r2SCAN+rVV10 run on monoclinic Na₂LiNpCl₈ in P2/m finished: effective mass mn* for electrons 17° away from the a axis = 13 m₀, electron mass parallel to the b-axis = 20 m₀, effective electron mass at 17° to the ab-plane normal = 38 m₀
r2SCAN+rVV10 run on triclinic C₁₆H₁₀S₂ in P-1 finished: electron effective mass me* at 27° to [111] = 1.1 m₀, electron effective mass me* at 23° to [1−1−1] = 3.0 m₀, electron effective mass me* at 26° to [11−1] = 17 m₀
r2SCAN+rVV10 run on rhombohedral ordered FrI₀.₅Cl₀.₅ in R-3m finished: ab-plane effective electron mass = 0.35 m₀, me* along c = 0.33 m₀
r2SCAN run on Sr2Ti3O8 in C2/m finished: electron mass parallel to the b-axis = 1.2 m₀, electron mass 6° off the c-axis = 4.0 m₀, electron effective mass m* along a direction tilted 6° from the reciprocal axis a* = 16 m₀
r2SCAN run on tetragonal Li₂PdF₆ in P4₂/mnm finished: ab-plane effective electron mass = 1.8 m₀
r2SCAN run on triclinic Na₂Nb₄O₇(SeO₃)₄ in P-1 finished: electron mass 3° off the c-axis = 1.2 m₀, effective mass mn* for electrons 9° away from the a axis = 6.7 m₀, conduction-band effective mass 10° off the ac-plane normal = 13 m₀
r2SCAN+rVV10 run on C15H13ClN2O2S in P-1 finished: electron effective mass m* along a direction tilted 6° from the reciprocal axis a* = 3.3 m₀, electron mass 8° off the c-axis = 11 m₀, conduction-band effective mass 7° off the ac-plane normal = 32 m₀
r2SCAN run on K2LiPO4 in C2/m finished: electron effective mass me* at 15° to [101] = 0.59 m₀, me* perpendicular to that axis = 0.51 m₀